With PET-OMat-S (machine-learned potential), we obtain for SrCuZn$_{3}$ [Cmcm] (remark: without LO-TO splitting) a highest-frequency Γ mode without LO–TO splitting of 181 cm⁻¹.
Calculations on ScZnIn [P6$_{3}$mc] with PBEsol (remark: without LO-TO splitting) yield a highest-frequency Γ mode without LO–TO splitting of 231 cm⁻¹.
With PBEsol, we obtain for Mg$_{2}$Pd$_{5}$Al [Pbam] (remark: without LO-TO splitting) a highest-frequency Γ mode without LO–TO splitting of 326 cm⁻¹.
With MACE-MPA-0 (machine-learned potential), we obtain for calcium pyrovanadate (Ca$_{2}$V$_{2}$O$_{7}$) [C2/m] (remark: without LO-TO splitting) a highest-frequency Γ mode without LO–TO splitting of 907 cm⁻¹.
Calculations on HfTiCu [I4mm] with PET-OMat-S (machine-learned potential) (remark: without LO-TO splitting) yield a highest-frequency Γ mode without LO–TO splitting of 241 cm⁻¹.
Calculations on Ti$_{4}$CoAg [P4/mmm] with MACE-MPA-0 (machine-learned potential) (remark: without LO-TO splitting) yield a highest-frequency Γ mode without LO–TO splitting of 298 cm⁻¹.
With MEAM (force field), we obtain for Pd$_{3}$Ni$_{2}$ [C2/c] (remark: without LO-TO splitting) a highest-frequency Γ mode without LO–TO splitting of 232 cm⁻¹.
Calculations on Nb5IrRh4 [P4/mmm] with SevenNet-0 (machine-learned potential) (remark: without LO-TO splitting) yield a highest-frequency Γ mode without LO–TO splitting of 182 cm⁻¹.
Calculations on ScBiO4 [P2/c] with PBEsol (remark: without LO-TO splitting) yield a highest-frequency Γ mode without LO–TO splitting of 649 cm⁻¹.
Calculations on GaAlBAs$_{3}$ [Cm] with PBEsol (remark: without LO-TO splitting) yield a highest-frequency Γ mode without LO–TO splitting of 603 cm⁻¹.
Calculations on GaAlSb2 [Pca21] with PBEsol (remark: without LO-TO splitting) yield a highest-frequency Γ mode without LO–TO splitting of 290 cm⁻¹.
Calculations on ScZrNi$_{2}$ [Fm$\bar{3}$m] with SevenNet-l3i5 (machine-learned potential) (remark: without LO-TO splitting) yield a highest-frequency Γ mode without LO–TO splitting of 205 cm⁻¹.